Calculations on MgBa₃N [Pm-3m, cubic] with r²SCAN yield a density of states within about 0.2 eV of the Fermi level of 0.995 states/eV per atom, a Drude plasma energy (mean over directions) of 2.988 eV and a resistivity times mean free path, ρλ (mean over directions) of 23.31 10⁻¹⁶ Ω m².
Calculations on ZrW2Mo2C5 [P3m1] with WC yield a density of states within about 0.2 eV of the Fermi level of 0.386 states/eV per atom.